Calculated properties

Task: estimate the r2SCAN result for N6 Na3 Pu2 Ta1 (space group C2/m).
Answer: magnetisation 0.43 T and spin polarisation at Fermi level 100 %